First-principles data

* orthorhombic Hg3CdMgTe5 (Imm2, no. 44), (010) surface plane, film thickness 6.9 Å: AM05 E_vac − E_VBM 4.87 eV
* rhombohedral Ru2BiScO6 (R3, no. 146): r2SCAN meta-GGA a 5.463 Å, c-axis length 13.71 Å
* NiSnO3 (R-3): DFT (PBEsol) magnetic moment per atom 0.40 Bohr magnetons per atom
* wolframite-type ScTaO4 (P2/c), Se substituting for Sc, 1 in 4: r2SCAN meta-GGA (remark: doubtful: the result may have an error that comes from the set-up or the analysis) largest single-site spin moment (m_max) 0.262 μ_B
* orthorhombic SiGe (Fmmm, no. 69), (110) surface plane, 12.7 Å thick hydrogen-passivated film: r2SCAN+SOC E_vac − E_VBM 4.49 eV
* NiScC2, (100)-cut slab, thickness ≈ 8 Å, Fe substituted for the outermost Ni: DFT (PBEsol) workfunction 3.95 eV
* BaSF (C2/m), (100) surface, 11.7 Å film: HSE06 hybrid DFT surface energy γ 0.61 J/m²
* monoclinic WYO4 (C2/c, no. 15), (010) surface plane, film thickness 10.9 Å: SevenNet-0 (machine-learned potential) surface energy γ 0.51 J/m²
* orthorhombic Rh3TiZr2 (Immm, no. 71), (001) surface plane, film thickness 21.9 Å: PET-OMat-S (machine-learned potential) surface energy γ 1.33 J/m²
* LaYGeSe (R3m): HSEsol (remark: doubtful: the average over energy may be far from the value at the Fermi level itself, and can even change the other way) electronic density of states near the Fermi level (within about 0.4 eV) 0.193 states/eV per atom
* WSTe (F-43m), Br substituting for S, 1 in 16: r2SCAN+D3(BJ)-ATM (remark: doubtful: the cells may differ in a second way, such as a distortion that only some of them made, so their differences needn't come from the stated change) electronic density of states near the Fermi level (within about 0.4 eV) 0.607 states/eV per atom
* rhombohedral Ti3Sc5N8 (R-3m, no. 166): r2SCAN meta-GGA electronic density of states near the Fermi level (within about 0.4 eV) 0.263 states/eV per atom
* two-layer pseudowollastonite (CaSiO3) (C2/c), Zn substituting for Si (site 2 of 2), 1 in 6: r2SCAN+rVV10 net magnetic moment of the simulation cell (spin only) 2 μ_B, largest single-site spin moment (m_max) 0.791 μ_B
* monoclinic SnBa2SiS6 (C2, no. 5): mTASK average electron effective mass 0.94 m_0
* orthorhombic InTi4 (Immm, no. 71): r2SCAN meta-GGA volume 18.1 Å^3/atom
* TiTa2Nb2 (C2/m), (110) surface, 4.3 Å film: HISS (remark: doubtful: it includes the strain energy of another functional's geometry) surface energy γ 2.73 J/m²
* CaMo2Ge2C (P4/mmm), S substituting for C, 1 in 4: DFT (PBEsol) electronic density of states near the Fermi level (within about 0.4 eV) 0.485 states/eV per atom
* ZnAg8Au2, (001)-cut slab, film thickness ~12 Å, plane indexed on the ordered lattice, Cd replacing the outermost Ag atoms: r2SCAN meta-GGA workfunction 4.10 eV
* orthorhombic CoFePBr (Pmm2, no. 25), ultrathin sheet, 1L: rev-vdW-DF2 E_f -0.01 eV atom⁻¹
* tetragonal AlInCu2S4 (I-42m, no. 121), (100) surface plane, film thickness 10.8 Å: DFT (PBEsol) electron affinity χ 4.05 eV
* monoclinic InHBr (C2/m, no. 12), (001) surface plane, film thickness 13.4 Å: HSE06 hybrid DFT (remark: doubtful: it includes the strain energy of another functional's geometry) surface energy γ 0.05 J/m²
* cubic Ru6Nb2B (Fm-3m, no. 225), W_Nb center, 1/8 substitution: HSE06 hybrid DFT substitution energy 1.01 eV
* tetragonal Ag3AuSc2 (P4mm, no. 99), Mg_Sc center (next to 9 Ag and 1 Au), 1/8 substitution: DFT (PBEsol) electronic density of states near the Fermi level (within about 0.4 eV) 0.426 states/eV per atom
* tetragonal Ag2Au4La (I4/mmm, no. 139), Pb_Ag center, doped with 25% lead: DFT-LDA electronic density of states near the Fermi level (within about 0.4 eV) 0.420 states/eV per atom